Calculated properties

Ti2TaVN2 (P4mm, #99), (100)-plane biaxial strain: -0.5% by DFT (PBEsol) => density of states within about 0.2 eV of the Fermi energy 0.484 states/eV per atom, strain energy 0.867 meV atom⁻¹, mean in-plane stress (negative in compression) -2.155 GPa
Cs2TaOCl5 (I4mm, #107) by DFT (PBEsol) => calculated band gap 2.69 eV